With DFT (r2SCAN), we obtain for Pb2O3 (R-3c) a mean Bader basin volume (Pb) of 17.2 Å³ and a mean Bader basin volume (O) of 13.6 Å³.